Calculated properties

Within r2SCAN+rVV10, initially bare amorphous InGaZnO4, after adsorbing 3.4 HBr per nm² (1.16 nm² cell) (remark: a rebuilt layer, which a real surface needn't reach; one patch of a glass that a learned potential made) is found to have an initial-state mean Bader charge of the surface zinc atoms that go on to bond 1 added Br of 1.28 e, a mean Bader charge of surface Zn bonded to 1 added Br, after modification of 1.24 e, a d$_{bb}$(Zn–O), mean over intact back bonds, before modification, surface Zn bonded to 1 added Br of 1.917 Å and a ⟨d(Zn–O)⟩ of the intact back bonds after modification for surface Zn bonded to 1 of the added Br atoms of 1.951 Å.